When HfZrN (space group P2/m) is calculated with r2SCAN, the average distance from Zr to its 3 nearest neighbors is 2.291 Å.